1. Er1 Rb1 S2 in #194: PET-OMat-S (machine-learned potential) lowest zone-centre optic mode frequency (negative when imaginary) 34.95 cm-1
2. CuCaAlSe3 in Cm: SG4 lowest zone-centre optic mode frequency (negative when imaginary) 27.36 cm-1